{"compound": "ruthenium aluminide", "space_group": "Pm-3m, #221", "system": "random substitution of ruthenium by fluorine, concentration 12% on the ruthenium sublattice, 6.1 per 100 sites overall", "method": "DFT (PBEsol)", "remark": "many defects may have changed form on relaxing; not fully relaxed", "shortest distance from F to the nearest F [Å]": 2.28, "shortest distance from F to the nearest Ru [Å]": 2.27, "shortest distance from F to the nearest Al [Å]": 1.75, "shortest distance from Ru to the nearest Ru [Å]": 2.58, "shortest distance from Ru to the nearest Al [Å]": 2.42, "shortest distance from Al to the nearest Al [Å]": 2.75}
{"compound": "diamond(111), with one H on each top C atom, after replacing 4.6 H per nm² by F", "system": "0.88 nm^2 surface supercell", "method": "r2SCAN+rVV10", "remark": "this method missed its lab check on level shifts", "shift of the vacuum level from the unmodified surface (against the potential deep in the slab) [eV]": 1.31}
{"compound": "Si3H8 on Si-terminated tetragonal WSi2(112) with 14.5 preadsorbed F atoms per nm²", "system": "cell cross-section 1.24 nm^2", "method": "RPBE//rev-vdW-DF2", "remark": "the same calculation in rev-vdW-DF2 missed its lab check on clean surfaces; the surface itself rearranges; the layer rearranges into a lower form than its reference; the layer has a lower arrangement that the search missed; may include a further rebuilding of the surface", "adsorption energy (negative if bound) [eV]": 0.30, "change in adsorption energy from the clean surface (positive if weaker) [eV]": 0.02}
{"compound": "BPSG dielectric containing three boron and two phosphorus atoms per 14 silicon atoms (represented by Si28B6P4O75)", "system": "reaction Si-O + H2S → Si-SH + H-O of one molecule with one Si-O bond, transition state for attack on a representative 1.61 Å Si–O bond, attacked Si coordinated by 4 O, leaving O by 2 Si at 150° to that bond", "method": "r2SCAN+rVV10", "remark": "the glass is a bond-switching model", "imaginary wavenumber with the rest of the glass held still [cm-1]": 200, "distance from the attacked Si to the leaving O [Å]": 1.85, "distance from the attacked Si to the molecule's S [Å]": 2.37, "distance from the molecule's S to the transferred H [Å]": 1.79, "distance from the leaving O to the transferred H [Å]": 1.09}
{"compound": "amorphous Ga-Zn oxide (Ga:Zn = 1:1)", "system": "Ga atom (bonded to 4 O; 2.82 Å from the defect) at interstitial H (charge -1; as H on metal; nearest metals Ga at 1.6 Å, Ga at 2.5 Å, Zn at 2.7 Å, Ga at 2.8 Å and Zn at 3.0 Å)", "method": "LAK on r2SCAN geometries", "remark": "such values missed their lab check; a learned potential made the glass; usually not the lowest form at this charge; includes a lasting rearrangement of the glass", "quadrupole coupling C_Q of ⁷¹Ga [MHz]": -35.4}
{"compound": "titanium mononitride", "space_group": "Fm-3m, #225", "system": "brittle cleavage along a (100) sheet of Ru solutes occupying Ti lattice sites, Ru sheet, 2.79 per nm² or 1 per 4 primitive cells of the plane, charge-balanced cell, separation between atomic planes 2.12 Å apart, outermost atoms Ti and N on either side", "method": "RPBE on rescaled r2SCAN geometries", "remark": "not checked against measurements", "change in the rigid work of separation per Ru atom (from the pure crystal's) [eV]": -0.76, "peak traction (in rigid separation, estimated at r2SCAN's peak opening) [GPa]": 25.2, "relative change in the peak traction (from the pure crystal's, estimated at r2SCAN's peak opening) [%]": -6.6}
{"compound": "defect complex of Fe_In and H near the interface of amorphous HfO2 on amorphous In2O3", "system": "3.0 Å deep in a-In2O3, measured from interface 1", "method": "HSE06 hybrid DFT", "remark": "one site in one model; not checked against measurements", "binding energy (positive if bound) relative to a free H atom (charge +1 before and after) [eV]": 4.83, "binding energy (positive if bound) relative to a free H atom (Fermi level at the CBM of amorphous In2O3) [eV]": 4.10}
{"compound": "Ge dangling bond backed by two Si and one Ge near the interface of SiO2 on relaxed Si0.5Ge0.5(001)", "system": "1.4 Å into the Si0.5Ge0.5 from interface 1, total charge 0, reaction: Ge-Cl + H2O → Ge-OH + HCl", "method": "RPBE + transition-state theory with a kT/h prefactor", "remark": "one path at one site in one model; an end point may not be fully relaxed; more than one step, with one saddle converged; not checked against measurements", "log10 of the zero-point-corrected forward rate per second (at 125 °C)": 3.5, "log10 of the zero-point-corrected forward rate per second (at 400 °C)": 7.6}
{"compound": "α-Al2O3", "space_group": "R-3c", "system": "Hf on Al's site next to Si on Al's site, charge -1, spin 1/2, about C3 symmetry, nucleus: Al with 6 O at 1.84 to 1.99 Å, 3.23 Å from the atom with the most spin, mean of 3 alike", "method": "r2SCAN on HSE06 geometries", "remark": "this charge is never the stable one; the isotropic part lacks core polarization", "isotropic ²⁷Al hyperfine coupling a [MHz]": -3.80, "axial ²⁷Al hyperfine coupling b (A∥ = a + 2b) [MHz]": 0.53}
{"compound": "(-111) HfF4", "system": "reaction Hf(CH3)* + F* + Al(CH3)3(g) → Hf(CH3)2* + AlF(CH3)2(g) at a top Hf atom (originally bonded to 6 F), 1.78 nm^2 surface supercell", "method": "ωB97M-V//r2SCAN+rVV10", "remark": "not checked against measurements", "reaction energy of the ligand's uptake [eV]": 0.28}
{"compound": "4H-silicon carbide", "system": "(Mg(Si)–O(i)) defect complex, 4H, Si(k) site, q = -1, S = 1/2, approx. Cs symmetry", "method": "DD-PBE0 on HSE06 geometries", "net spin on all the C atoms [electrons]": 0.82, "net spin on all the Mg atoms [electrons]": 0.02, "net spin on all the O atoms [electrons]": 0.09, "net spin on all the Si atoms [electrons]": 0.07}
{"compound": "an O vacancy near the interface of Hf0.5Zr0.5O2/SiO2 on Si(001)", "system": "2.6 Å into the amorphous SiO2 from interface 4, the lower (001) face of Si against SiO2, at a site bonded to 2 Si", "method": "TASK", "remark": "one site in one model; includes a wider rearrangement of the stack; not converged with the cell's size; the same calculation in HSE06 missed its lab check", "effective correlation energy U (charge +1) [eV]": -1.26}
{"compound": "amorphous In-Ga-Zn oxide (In:Ga:Zn = 4:1:1)", "system": "O atom (bonded to 3 In and 1 Zn; to 3 In without the defect; 2.84 Å from the defect) at an O vacancy with one H 4.1 Å away (charge -1; as H on metal; the missing O was bonded to 3 In and 1 Ga; the metals nearest to the vacant site are In at 1.6 Å, In at 1.7 Å, In at 2.5 Å, In at 3.3 Å and In at 3.4 Å)", "method": "r2SCAN meta-GGA", "remark": "such values missed their lab check; a learned potential made the glass; it may ionize in a larger cell; metals trap two of the electrons, and in HSE06 such forms are almost never as stable as charge +1", "quadrupole coupling C_Q of ¹⁷O [MHz]": -1.96, "field-gradient asymmetry η": 0.49}
{"compound": "tungsten semicarbide", "space_group": "P-31m, #162", "system": "N(i) center, alternative low-energy site, N kicks out a host C atom and occupies its site, coordinated by 6 W and 1 C, 0.23 Å from the nearest ideal C position, with host C displaced off-lattice", "method": "RPBE on rescaled r2SCAN geometries", "remark": "not checked against measurements; the lowest interstitial has a host atom off its site, which may take a high barrier to reach", "relative energy (above r2SCAN's most stable site, which has N next to 6 W, host C displaced off the lattice sites; without zero-point energy) [eV]": 0.07}
{"compound": "Cl-covered Ge(001)-2×1", "system": "reaction Ge2H6(g) + Cl* → GeH3* + GeH3Cl(g) (exchange with a surface group; the two bonds swap partners) at a surface Sn atom next to Ge, 2.56 nm² cell", "method": "r2SCAN+rVV10", "remark": "not checked against measurements; other bonds change too", "reaction energy (from the separated reactants to the separated products) [eV]": -0.32, "reaction energy (from the separated reactants to the adsorbed products, before desorption) [eV]": -0.48, "desorption energy of the gaseous product [eV]": 0.15}
{"compound": "trigonal yttrium oxyfluoride", "system": "Au(i) center", "method": "HSE06 hybrid DFT", "distance from the Au atom to its nearest neighbour, O (charge +4) [Å]": 2.02, "distance from the Au atom to its nearest neighbour, O (charge +3) [Å]": 2.01, "distance from the Au atom to its nearest neighbour, O (charge +1) [Å]": 2.06}
{"compound": "Co(tmeda)Cl2 adsorbed on Co/Si-terminated CoSi(100) precovered with 3.8 I per nm²", "system": "1.56 nm² cell, tmeda: tetramethylethylenediamine", "method": "rev-vdW-DF2", "remark": "the search may have missed a lower arrangement of the layer", "shortest bond from adsorbate Co to surface Si [Å]": 2.46, "shortest bond from adsorbate Cl to surface Co [Å]": 2.23, "Co-N bond length within the adsorbate [Å]": 2.13, "longest C-N bond length within the adsorbate [Å]": 1.49, "C-C bond length within the adsorbate [Å]": 1.51, "longest Co-Cl bond length within the adsorbate [Å]": 2.33}
{"compound": "gas-phase ligand-exchange reaction RhCl3 + GeH4 → RhHCl2 + GeH3Cl", "method": "transition-state theory with Eckart tunneling on CCSD(T)//ωB97X-D3(BJ)", "remark": "not checked against measurements; in ωB97M-V at 300 °C it's limited by collisions, so only an upper bound; a ground state's spin is unsure; needs a change of spin, so may be far slower; another path, which needs no crossing of spins, may set the rate; overstated, as the saddle lies below the reactants; its basis overbinds saddles with such heavy atoms, so the barrier is probably too low", "log10 of the rate constant in cm³ molecule⁻¹ s⁻¹ (100 °C, triplet path, high-pressure limit)": -9.5, "log10 of the rate constant in cm³ molecule⁻¹ s⁻¹ (200 °C, triplet path, high-pressure limit)": -9.5, "log10 of the rate constant in cm³ molecule⁻¹ s⁻¹ (300 °C, triplet path, high-pressure limit)": -9.5, "log10 of the rate constant in cm³ molecule⁻¹ s⁻¹ (400 °C, triplet path, high-pressure limit)": -9.6}
{"compound": "non-crystalline In–Ga–Zn oxide with [In]:[Ga]:[Zn] = 5:1:6", "system": "O atom (neighbours In at 2.02 Å (which has 5 O), In at 2.08 Å (5 O), In at 2.17 Å (6 O), In at 2.58 Å (6 O)), defect-free, melt-quenched sample 6, broadened by 1 eV, energy scale aligned to the experimental peak of ZnO", "method": "r2SCAN with half a core hole", "remark": "not checked against measurements; a learned potential made the glass", "peak cross-section of the O K-edge absorption (1st of 2 peaks) [Mb]": 0.91, "peak cross-section of the O K-edge absorption (2nd of 2 peaks) [Mb]": 1.01}
{"compound": "m-zirconium oxide", "system": "(Hf(Zr)–Ta(Zr)) defect complex, charge 0, spin 1/2, about C1 symmetry, nucleus: O with 1 Ta at 2.15 Å and 3 Zr at 2.18 to 2.29 Å, 2.15 Å from the atom with the most spin", "method": "PBEsol on HSE06 geometries", "isotropic ¹⁷O hyperfine coupling a [MHz]": 1.99, "axial ¹⁷O hyperfine coupling b (A∥ = a + 2b) [MHz]": -3.57, "quadrupole coupling eQVzz/h of ¹⁷O [MHz]": -1.13, "net spin on the atom (in its Voronoi cell) [electrons]": 0.040}
{"compound": "polar orthorhombic (Pca21) HfO2 with Mg on 6.25% of the cation sites and Ta on 12.5% of the cation sites", "system": "stress-free, one quasi-random Hf26Ta4Mg2O64 cell, uniform polarization reversal through the tetragonal structure", "method": "r2SCAN meta-GGA", "remark": "not checked against measurements; the tetragonal structure is distorted", "switching barrier [meV per formula unit]": 70.3, "energy of the reversed state relative to the start, with the dopants left in place [meV per formula unit]": -8.2, "spontaneous polarization (half the charge switched along c) [μC/cm²]": 50.1}
{"compound": "aqueous-phase scission of the gallium–oxygen bond in GaCl2(H2O)-OGa(OH)2(H2O) (a molecular model for Ga2O3) by H2O2 (whose oxygen–oxygen bond stays intact)", "system": "3 added explicit waters, c(etchant) = 1 mol/L, via initial addition of the new group to the metal", "method": "ωB97M-V/SMD//B3LYP-D4", "remark": "this method missed its lab check; includes the metal's uptake of water; the metal may hold too few waters; forms with a further bridge, which can be much lower, were left out", "Gibbs energy of the reactant complex relative to the separated reactants (25 °C) [kJ/mol]": -2.4, "Gibbs energy of the first transition state relative to the separated reactants (Ga-O forms and H transfer, 25 °C) [kJ/mol]": 16.0, "Gibbs energy of the intermediate relative to the separated reactants (with the bond whole and a new group other than water on the metal, 25 °C) [kJ/mol]": -1.5, "Gibbs energy of the second transition state relative to the separated reactants (Ga-O breaks, 25 °C) [kJ/mol]": 28.5, "Gibbs energy of the product complex relative to the separated reactants (25 °C) [kJ/mol]": 10.6}
{"compound": "hafnium dioxide", "space_group": "Pca2_1, #29", "system": "(O(i)–O(i)) defect complex, net charge 0, oxygen site of coordination number 3, defect symmetry C1", "method": "HSE06 at r2SCAN's lattice", "bond length O-O (the shortest at the defect) [Å]": 1.422, "bond length O-O (the 2nd shortest at the defect) [Å]": 1.425}
{"compound": "reaction Zr(CH3)2Cp2* → Zr(CH2)(CH3)Cp2* + H* on Si-terminated ZrSi2(021) (axes c < a < b)", "method": "rev-vdW-DF2", "C-H distance in the transition state (breaking bond) [Å]": 1.54, "magnitude of the transition state's imaginary frequency (rigid slab) [cm-1]": 1143, "net Bader charge on the adsorbate in the transition state [e]": -0.57, "zero-point correction to the forward barrier [eV]": -0.12}